BEEF-vdW, on RPBE's structures gives the (114) surface plane of MgPd2Al in I4/mmm, #139 (slab: large) a H adsorption energy (BEEF-vdW) of -0.10 eV, a CO adsorption energy (BEEF-vdW) of -0.58 eV and a hydrogen adsorption energy minus CO adsorption energy calculated with the BEEF-vdW functional of 0.48 eV.
BEEF-vdW, on RPBE's structures gives the (110) surface of Ni2TiGe in Fm-3m (slab: large) a H adsorption energy (BEEF-vdW) of -0.64 eV, a N adsorption energy (BEEF-vdW) of -1.86 eV and a BEEF-vdW adsorption energy of H relative to that of N of 1.22 eV.
BEEF-vdW, on RPBE's structures gives the (001) surface plane of IrPd21Ge8Te6 in Cm, #8 a H adsorption energy (BEEF-vdW) of 0.45 eV and a BEEF-vdW adsorption energy of H relative to that of S of 0.33 eV.
BEEF-vdW, on RPBE's structures predicts that the (001) surface plane of Nb7Pd4Pt12Au4 in C2/m, #12 has a H adsorption energy (BEEF-vdW) of 0.49 eV.
BEEF-vdW, on RPBE's structures predicts that the (120) surface plane of Ca8Cr7VO32 in I222, #23 (remark: relaxed again to a volume 9% larger than its try's) has a H adsorption energy (BEEF-vdW) of -2.58 eV.
BEEF-vdW, on RPBE's structures gives the (101) surface of Hf5ZrS8 in Pm a H adsorption energy (BEEF-vdW) of -1.05 eV.
BEEF-vdW, on RPBE's structures gives the (101) surface plane of HfSiAs in Pnma, #62 a H adsorption energy (BEEF-vdW) of -0.55 eV.
BEEF-vdW, on RPBE's structures predicts that the (001) surface plane of TiWAs4 in C2/m, #12 (slab: large) has a H adsorption energy (BEEF-vdW) of 0.22 eV, a CO adsorption energy (BEEF-vdW) of -0.74 eV and a hydrogen adsorption energy minus CO adsorption energy calculated with the BEEF-vdW functional of 0.96 eV.
BEEF-vdW, on RPBE's structures gives the (10-1) surface of NbSiP in C2/m a H adsorption energy (BEEF-vdW) of -0.28 eV.
BEEF-vdW, on RPBE's structures gives the (0001) surface plane of CaZr8Mo4Sn3B20 in P-3m1, #164 a H adsorption energy (BEEF-vdW) of 0.71 eV, a CO adsorption energy (BEEF-vdW) of -0.52 eV and a hydrogen adsorption energy minus CO adsorption energy calculated with the BEEF-vdW functional of 1.23 eV.
BEEF-vdW, on RPBE's structures gives the (010) surface plane of NbGaGe in Cmcm, #63 (slab: large) a H adsorption energy (BEEF-vdW) of 0.14 eV, a N adsorption energy (BEEF-vdW) of 0.74 eV and a BEEF-vdW adsorption energy of H relative to that of N of -0.60 eV.
BEEF-vdW, on RPBE's structures gives the (311) surface plane of TiSi2-type TiGe2 (slab: large) a H adsorption energy (BEEF-vdW) of 0.05 eV, a N adsorption energy (BEEF-vdW) of -0.71 eV and a BEEF-vdW adsorption energy of H relative to that of N of 0.76 eV.